DFT results

Calculations on an O atom (of a hydroxyl; neighbours Ga at 1.84 Å (which has 5 O), Zn at 2.00 Å (5 O); H at 0.995 Å; 1.0 Å from the defect) at interstitial H (charge -1; as a hydroxyl; nearest metals Zn at 2.3 Å, Ga at 2.5 Å, Zn at 2.8 Å, Ga at 2.9 Å and Ga at 3.2 Å) in non-crystalline InGaZnO<sub>4</sub> with HSE06 on r²SCAN geometries (remark: such values missed their lab check; a learned potential made the glass; it may ionize in a larger cell; metals trap two of the electrons, and in HSE06 such forms are almost never as stable as charge +1; includes a lasting rearrangement of the glass) yield an oxygen-17 quadrupolar coupling C_Q of 6.01 MHz and an electric field gradient asymmetry parameter of 0.68.